DFT results

ZnBiSbTe4, sheet / hybrid DFT (HSE06) / electron affinity 4.24 eV
BiSbTe3, nanosheet / RPBE / electron affinity 4.14 eV
Hf3TiSe8, sheet, -0.5% uniaxial strain in its plane, at right angles to a shortest lattice vector / hybrid DFT (HSE06) / electron affinity 5.02 eV
CrSBr, sheet, -1.2% uniaxial strain in its plane, at right angles to a shortest lattice vector / hybrid DFT (HSE06) / electron affinity 5.23 eV
ordered W0.5Mo0.5S2, nanosheet, +2% uniaxial strain along a shortest lattice vector, other dimensions held / LAK / electron affinity 4.21 eV
silver bromide, nanosheet, on the lattice of AgI / hybrid DFT (HSE06) / electron affinity 4.07 eV
CrPSe4, nanosheet / MS2 / electron affinity 4.93 eV
Ti2Cl3Br3, sheet, +1% biaxial strain in its plane / DFT (PBEsol) (remark: doubtful) / electron affinity 5.04 eV
BiSbSeTe2, sheet, +3% biaxial strain in its plane / PBE0@PBE (remark: doubtful) / electron affinity 4.55 eV
ZrSn2S6, nanosheet, on the lattice of Sn2GeS6 / hybrid DFT (HSE06) / electron affinity 5.52 eV
LaLuGeI2, sheet, -1.2% biaxial strain in its plane / DFT (PBE) (remark: doubtful) / electron affinity 4.24 eV
Mo2WS4TeSe, nanosheet / DFT (PBEsol) (remark: doubtful) / electron affinity 3.59 eV
ordered SnSe0.5S0.5, nanosheet, on the lattice of Ge2SeS / DFT (LDA) / electron affinity 3.42 eV
germanium diselenide, nanosheet / hybrid DFT (HSE06) / electron affinity 5.54 eV
scandium(III) telluride, nanosheet / DFT (PBE) / electron affinity 4.72 eV
tin dioxide, nanosheet, on the lattice of PtO2 / DFT (LDA) / electron affinity 5.69 eV
zinc oxide, nanosheet / DFT (LDA) / electron affinity 4.01 eV
PbSnO2, sheet, -0.75% uniaxial strain along a shortest lattice vector / DFT (LDA) (remark: doubtful) / electron affinity 3.11 eV
ordered W0.5Mo0.5O3, nanosheet, -2% biaxial strain in its plane / DFT (PBEsol) (remark: doubtful) / electron affinity 7.93 eV
ordered GaSe0.5S0.5, nanosheet, +1% biaxial strain in its plane / DFT (r2SCAN) (remark: doubtful) / electron affinity 3.89 eV
SnGeSe2, sheet / LAK (remark: doubtful) / electron affinity 3.40 eV
Sb2S3, sheet / hybrid DFT (HSE06) / electron affinity 4.93 eV
ordered In0.5Ga0.5S0.25Se0.75, nanosheet, +4.8% biaxial strain in its plane / DFT (PBEsol) (remark: doubtful) / electron affinity 4.88 eV
platinum ditelluride, nanosheet / DFT (PBEsol) / electron affinity 4.06 eV